DFT results

Within WC, an iron dopant on a platinum site (Fe_Pt) in Pt2NiCu3 (space group C2/m, No. 12) (1 in 12) (remark: doubtful) is found to have a D(E) averaged from about 0.4 eV below to about 0.4 eV above EF of 0.722 states/eV per atom, a spin polarization near the Fermi level of -10.68 % and a total spin magnetic moment of the cell of 3.921 μB. Within PET-MAD-S 1.6 (machine-learned potential), the (100) surface of NbRh (space group Pmma) (6.8 Å film) is found to have a surface energy of 2.33 J m⁻². A thin (100)-oriented layer of VRh2 (about 10 Å thick, with Pt for the outermost Rh) was studied in DFT-PBEsol, where its mean nearest-neighbour distance equals 2.480 Å, its out-of-plane distance between the outermost atoms equals 9.578 Å and its nearest-neighbor distance between a substituted site and the rest of the film equals 2.604 Å. Within PET-OMat-S (machine-learned potential), a bismuth dopant on a selenium site (Bi_Se) in ordered AgIn0.5Ga0.5SeTe (space group C2, No. 5) (1 in 8) is found to have a ΔE_sub of 1.51 eV. Within DFT-PBEsol, the (110) face of HfTi2C3 (space group I4/mmm, No. 139) (13.3 Å film) is found to have a surface energy of 1.79 J m⁻². Within PBEsol+D3(BJ), ordered GaP0.4As0.4Sb0.2 (space group C2, No. 5) is found to have a mh* (harmonic average over directions) of 0.136 m_0. Within rev-vdW-DF2, the (0001) face of CsMo3Te3 (space group P6_3/m, No. 176) (11.4 Å film) (remark: doubtful: it includes the strain energy of another functional's geometry) is found to have a surface energy of 0.77 J m⁻². Within r2SCAN+D3(BJ), a neutral missing oxygen atom (V_O) (site 1 of 2) in MgY2HfO6 (space group R3, No. 146) (40-atom cell, from the pure elements) is found to have a formation energy E_f of 7.26 eV. In2SiS (space group P-4m2, No. 115) was studied in PET-OMAD-S+D3(BJ) (machine-learned potential), where its volume per atom equals 26.0 Å³/atom. An arsenic dopant on a selenium site (As_Se) in FrScSe2 (space group P6_3/mmc, No. 194) (1 in 16) was studied in DFT-PBEsol (remark: doubtful: the moment doesn't fit the electron count, so bands are partly filled on this k-mesh), where its total spin magnetic moment of the cell equals 0.532 μB and its largest on-site spin moment equals 0.157 μB. Within r2SCAN+SOC, the (100) face of CaPdBN (space group P4/nmm, No. 129) (5.6 Å film) (remark: doubtful) is found to have an E_vac − EF of 3.34 eV. Within DFT-r2SCAN, the (100) surface of MgPt2Ni (space group I4/mmm) (5.9 Å film) is found to have a D(E) averaged from about 0.2 eV below to about 0.2 eV above EF of 0.670 states/eV per atom, a spin polarization near the Fermi level of -40.20 % and a largest on-site spin moment of 1.068 μB.